DFT results

r2SCAN+rVV10 predicts that Ge3TcS8F48 in C2/m has an atomic volume of 14.1 Å³ per atom.
r²SCAN predicts that intermetallic TiV4W in C2/m (ISPIN = 1) has an atomic volume of 14.3 Å³ per atom.